Computed values

crystal	symmetry	functional	Dy 5d partial density of states at the Fermi level per eV per Dy atom	Rh 4d partial density of states at the Fermi level per eV per Rh atom	C 2p partial density of states at the Fermi level per eV per C atom
DyRh3C	Pm-3m	r2SCAN	0.014	0.12	0.053